First-principles data

rev-vdW-DF2 run on WSn2S2Se4 (space group P3m1) finished: mean atomic volume = 23.2 Å3/atom
DFT-PBEsol run on SnSi3CGe3 (space group Pmm2) finished: mean atomic volume = 19.6 Å3/atom